Calculated properties

1. ThCoGe (P63/mmc): DFT (r2SCAN) energy of formation -0.57 eV/atom
2. tungsten mononitride (100) (Pm-3m): PET-MAD adsorption energy of whole N2 by a learned potential, which relaxed the structures -1.06 eV
3. Pd6Zn2B (Fm-3m): DFT (r2SCAN) volume 14.0 Å³/atom
4. strontium nitrate (111) (Pa-3): r²SCAN+rVV10 ionization energy 7.96 eV